{"compound": "(001)-oriented tetragonal Ni8Sb surface", "space_group": "I4/mmm, No. 139", "system": "t_film = 5.4 Å", "method": "r2SCAN", "surface energy [J/m2]": 2.0}
{"compound": "(100)-oriented orthorhombic ordered CdSe0.4Te0.6 surface", "space_group": "Imm2, No. 44", "system": "t_film = 4.5 Å", "method": "PET-OMat-S (machine-learned potential)", "surface energy [J/m2]": 0.2}